With hybrid DFT (HSE06), we obtain for the neutral V_Sb defect (site 3 of 7) in In2Ga5Sb7 (P1) (28-atom simulation cell, with respect to the elemental phases) (remark: doubtful: it includes the strain energy of another functional's geometry) an E_f of 2.71 eV.